With PET-OMAD-S (machine-learned potential), we obtain for WRu3O8 [C2/m] (ε_biax = -4.5% in the (010) plane) a strain energy of 15.92 meV atom⁻¹ and an average in-plane stress (σxx + σyy)/2 (tensile > 0) of -4.009 GPa.

With SevenNet-0 (machine-learned potential), we obtain for CdAuP3 [C2/m] (ε_biax = -3% in the (010) plane) a strain energy of 7.392 meV atom⁻¹ and an average in-plane stress (σxx + σyy)/2 (tensile > 0) of -2.016 GPa.